First-principles data

r²SCAN run on a-InGaZnO₄ (cooling rate 3 K/ps), Ga atom (bonded to 4 O; 2.00 Å from the defect) at an O vacancy (charge +2; the missing O was bonded to 2 Ga and 1 Zn; nearest metals Ga at 1.9 Å, Zn at 1.9 Å, Ga at 2.0 Å, Zn at 3.2 Å and Zn at 3.3 Å) (remark: not checked against measurements; a learned potential made the glass; without the cell's charged background, about 0.2 eV higher per unit of positive charge; with the core hole its sign may differ) finished: initial-state Ga 1s binding-energy shift (relative to its element's mean in the defect-free film) = -0.19 eV, initial-state Ga 1s binding-energy shift (relative to the same atom without the defect) = 0.08 eV